According to HSE06+D3, ZrSeHBr [R3m] has a calculated Eg of 2.53 eV. At the DFT (PBEsol) level, Te2 Ti1 Zr1 [P-6m2, no. 187] (2/2 superlattice) shows a calculated Eg of 0.00 eV.